formula	system	theory	remark	segregation energy relative to a substitutional site in bulk W (negative = favorable segregation) [eV]
bcc W Σ3 (112)[11̄0] symmetric tilt grain boundary containing Ti solute	on the W site under the strongest compression, 1 solute/0.74 nm²	DFT-r2SCAN	this method missed its lab check	0.19
Ta at the coincidence interface of W(001) with TiN(001)	substituting on the most open W site, one solute atom per 0.80 nm², matched at 8:9 surface cells, rotated by 45°, TiN strained by -0.2% and -0.2%	DFT-r2SCAN	not checked against measurements; an idealized interface, with no sites tried inside the TiN	0.10